Simulation summary

| formula | symmetry | method | result |
|---|---|---|---|
| HoZnPO | R-3m | r²SCAN | 5d orbital population per Ho atom (occupied states) 1.5; VBM-referenced center of mass of the occupied Ho 5d partial DOS -4.76 eV; 3d orbital population per Zn atom (occupied states) 10; VBM-referenced center of mass of the occupied Zn 3d partial DOS -7.54 eV; 3p orbital population per P atom (occupied states) 4.6; VBM-referenced center of mass of the occupied P 3p partial DOS -3.09 eV |
| InLaPd | Pnma | r²SCAN | 5d orbital population per La atom (occupied states) 2.1; band center ε_5d − EF of occupied La states -2.43 eV; 4f orbital population per La atom (occupied states) 0.2; band center ε_4f − EF of occupied La states -1.93 eV; 4d orbital population per Pd atom (occupied states) 9.2; band center ε_4d − EF of occupied Pd states -3.49 eV |
| Nb2RhGa3 | P63/mmc | r²SCAN | 4p orbital population per Ga atom (occupied states) 2.2; band center ε_4p − EF of occupied Ga states -3.97 eV |
| CuAu4Zn3 | I4/mmm | r²SCAN | 3d orbital population per Cu atom (occupied states) 9.8; band center ε_3d − EF of occupied Cu states -2.61 eV; 5d orbital population per Au atom (occupied states) 9.8; band center ε_5d − EF of occupied Au states -5.06 eV; 3d orbital population per Zn atom (occupied states) 10; band center ε_3d − EF of occupied Zn states -7.88 eV |
| Hf5In3 | P4/mmm | r²SCAN | 5d orbital population per Hf atom (occupied states) 3.0; band center ε_5d − EF of occupied Hf states -1.81 eV; 5s orbital population per In atom (occupied states) 1.0; band center ε_5s − EF of occupied In states -6.27 eV; 5p orbital population per In atom (occupied states) 2.3; band center ε_5p − EF of occupied In states -3.06 eV |
| CsCrGeTe3 | P21/m | r2SCAN+rVV10 | 5p orbital population per Cs atom (occupied states) 6.0; VBM-referenced center of mass of the occupied Cs 5p partial DOS -9.37 eV; 3d orbital population per Cr atom (occupied states) 4.8; VBM-referenced center of mass of the occupied Cr 3d partial DOS -2.16 eV; 4s orbital population per Ge atom (occupied states) 1.7; VBM-referenced center of mass of the occupied Ge 4s partial DOS -7.92 eV |
| BrCdO4Re | C2/m | r²SCAN | 4d orbital population per Cd atom (occupied states) 10; VBM-referenced center of mass of the occupied Cd 4d partial DOS -7.02 eV; 5d orbital population per Re atom (occupied states) 3.8; VBM-referenced center of mass of the occupied Re 5d partial DOS -5.69 eV; 2p orbital population per O atom (occupied states) 4.8; VBM-referenced center of mass of the occupied O 2p partial DOS -3.61 eV |
| CaO3Se | Pnma | r²SCAN | 4p orbital population per Se atom (occupied states) 2.1; VBM-referenced center of mass of the occupied Se 4p partial DOS -4.88 eV; 2p orbital population per O atom (occupied states) 5.0; VBM-referenced center of mass of the occupied O 2p partial DOS -2.67 eV |
| MnNbTaW | F-43m | r²SCAN | 3d orbital population per Mn atom (occupied states) 5.8; band center ε_3d − EF of occupied Mn states -1.67 eV |
| F11NpZr2 | Ibam | r2SCAN+U | 2p orbital population per F atom (occupied states) 5.5; VBM-referenced center of mass of the occupied F 2p partial DOS -5.95 eV |
| La2Pd3Sn5 | Ibam | r²SCAN | 5s orbital population per Sn atom (occupied states) 1.4; band center ε_5s − EF of occupied Sn states -7.79 eV; 5p orbital population per Sn atom (occupied states) 2.6; band center ε_5p − EF of occupied Sn states -3.16 eV |
| C17H13F4NO | P-1 | r2SCAN+rVV10 | 2p orbital population per C atom (occupied states) 2.7; VBM-referenced center of mass of the occupied C 2p partial DOS -5.27 eV; 1s orbital population per H atom (occupied states) 0.7; VBM-referenced center of mass of the occupied H 1s partial DOS -5.80 eV; 2p orbital population per O atom (occupied states) 4.3; VBM-referenced center of mass of the occupied O 2p partial DOS -5.00 eV |
| NiRuScZr | F-43m | r²SCAN | 4d orbital population per Ru atom (occupied states) 7.5; band center ε_4d − EF of occupied Ru states -2.55 eV |
| Sc2Si2Zr | P4/mbm | r²SCAN | 3d orbital population per Sc atom (occupied states) 1.9; band center ε_3d − EF of occupied Sc states -1.55 eV; 4d orbital population per Zr atom (occupied states) 3.1; band center ε_4d − EF of occupied Zr states -1.35 eV; 3p orbital population per Si atom (occupied states) 3.2; band center ε_3p − EF of occupied Si states -2.59 eV |
| AsNiO5Zn | Pnma | r2SCAN+U | 3d orbital population per Zn atom (occupied states) 9.9; VBM-referenced center of mass of the occupied Zn 3d partial DOS -4.63 eV; 3d orbital population per Ni atom (occupied states) 8.0; VBM-referenced center of mass of the occupied Ni 3d partial DOS -3.36 eV; 4s orbital population per As atom (occupied states) 0.5; VBM-referenced center of mass of the occupied As 4s partial DOS -9.42 eV |
| GaPdZr2 | Amm2 | r²SCAN | 4p orbital population per Ga atom (occupied states) 2.5; band center ε_4p − EF of occupied Ga states -2.42 eV |
| Ba2Br6Hg | P21/c | r2SCAN+rVV10 | 5p orbital population per Ba atom (occupied states) 6.0; VBM-referenced center of mass of the occupied Ba 5p partial DOS -11.56 eV; 5d orbital population per Hg atom (occupied states) 10; VBM-referenced center of mass of the occupied Hg 5d partial DOS -5.66 eV; 4p orbital population per Br atom (occupied states) 5.7; VBM-referenced center of mass of the occupied Br 4p partial DOS -1.49 eV |
| Ag4OF2 | I4/mmm | r²SCAN | 4d orbital population per Ag atom (occupied states) 9.8; band center ε_4d − EF of occupied Ag states -2.92 eV; 2p orbital population per O atom (occupied states) 5.1; band center ε_2p − EF of occupied O states -4.49 eV; 2p orbital population per F atom (occupied states) 5.7; band center ε_2p − EF of occupied F states -4.39 eV |
| Mg3Pd12Sb | P4/mmm | r²SCAN | 4d orbital population per Pd atom (occupied states) 9.4; band center ε_4d − EF of occupied Pd states -2.62 eV; 5s orbital population per Sb atom (occupied states) 1.6; band center ε_5s − EF of occupied Sb states -9.63 eV; 5p orbital population per Sb atom (occupied states) 3.0; band center ε_5p − EF of occupied Sb states -4.89 eV |
| ClHPa | R-3m | r2SCAN+rVV10 | 3p orbital population per Cl atom (occupied states) 5.1; band center ε_3p − EF of occupied Cl states -5.10 eV |
| Li2O6PuSc | R3 | r2SCAN+U | 3d orbital population per Sc atom (occupied states) 1.1; VBM-referenced center of mass of the occupied Sc 3d partial DOS -2.55 eV; 6d orbital population per Pu atom (occupied states) 1.7; VBM-referenced center of mass of the occupied Pu 6d partial DOS -3.37 eV; 5f orbital population per Pu atom (occupied states) 4.7; VBM-referenced center of mass of the occupied Pu 5f partial DOS -1.89 eV |
| BaAg2Hg2O4 | P4/nbm | r²SCAN | 4d orbital population per Ag atom (occupied states) 9.7; VBM-referenced center of mass of the occupied Ag 4d partial DOS -3.12 eV; 5p orbital population per Ba atom (occupied states) 5.9; VBM-referenced center of mass of the occupied Ba 5p partial DOS -11.17 eV; 5d orbital population per Hg atom (occupied states) 9.6; VBM-referenced center of mass of the occupied Hg 5d partial DOS -6.62 eV |
| Ra3Si2B6O16 | P-1 | r²SCAN | 3p orbital population per Si atom (occupied states) 1.0; VBM-referenced center of mass of the occupied Si 3p partial DOS -5.18 eV; 2p orbital population per B atom (occupied states) 1.1; VBM-referenced center of mass of the occupied B 2p partial DOS -5.45 eV; 2p orbital population per O atom (occupied states) 5.1; VBM-referenced center of mass of the occupied O 2p partial DOS -3.06 eV |
| TiTaNb3 | C2/m | r²SCAN | 3d orbital population per Ti atom (occupied states) 2.7; band center ε_3d − EF of occupied Ti states -1.25 eV; 5d orbital population per Ta atom (occupied states) 4.0; band center ε_5d − EF of occupied Ta states -1.70 eV; 4d orbital population per Nb atom (occupied states) 4.4; band center ε_4d − EF of occupied Nb states -1.63 eV |
| Al5Pd6Zr | Cmmm | r²SCAN | 4d orbital population per Zr atom (occupied states) 2.9; band center ε_4d − EF of occupied Zr states -3.23 eV; 4d orbital population per Pd atom (occupied states) 9.3; band center ε_4d − EF of occupied Pd states -4.07 eV; 3p orbital population per Al atom (occupied states) 2.2; band center ε_3p − EF of occupied Al states -4.01 eV |
| BrH3Sr2 | P-3m1 | r²SCAN | 1s orbital population per H atom (occupied states) 1.7; VBM-referenced center of mass of the occupied H 1s partial DOS -2.79 eV; 4p orbital population per Br atom (occupied states) 5.7; VBM-referenced center of mass of the occupied Br 4p partial DOS -4.52 eV |
| BCsO3Rb2 | Pmmn | r²SCAN | 2p orbital population per O atom (occupied states) 5.2; VBM-referenced center of mass of the occupied O 2p partial DOS -2.04 eV |
| Br8RbTl2U | P2/m | r2SCAN+rVV10 | 4p orbital population per Rb atom (occupied states) 6.0; VBM-referenced center of mass of the occupied Rb 4p partial DOS -9.91 eV; 6s orbital population per Tl atom (occupied states) 1.9; VBM-referenced center of mass of the occupied Tl 6s partial DOS -3.55 eV; 6p orbital population per Tl atom (occupied states) 0.8; 6d orbital population per U atom (occupied states) 2.5 |
| As4HfNi3PdTiZr | Pm | r²SCAN | 5d orbital population per Hf atom (occupied states) 3.2; band center ε_5d − EF of occupied Hf states -3.23 eV; 4d orbital population per Zr atom (occupied states) 3.1; band center ε_4d − EF of occupied Zr states -3.02 eV; 3d orbital population per Ti atom (occupied states) 3.0; band center ε_3d − EF of occupied Ti states -2.34 eV |
| CIrRu2Sc | P4/mmm | r²SCAN | 2p orbital population per C atom (occupied states) 3.2; band center ε_2p − EF of occupied C states -6.31 eV |
| C5H9NO2 | P212121 | r2SCAN+rVV10 | 2p orbital population per C atom (occupied states) 2.7; VBM-referenced center of mass of the occupied C 2p partial DOS -4.99 eV; 1s orbital population per H atom (occupied states) 0.7; VBM-referenced center of mass of the occupied H 1s partial DOS -5.60 eV; 2p orbital population per O atom (occupied states) 4.6; VBM-referenced center of mass of the occupied O 2p partial DOS -3.14 eV |
| CoK3N6O12 | Fm-3 | r2SCAN+U | 2p orbital population per O atom (occupied states) 4.5; VBM-referenced center of mass of the occupied O 2p partial DOS -3.48 eV |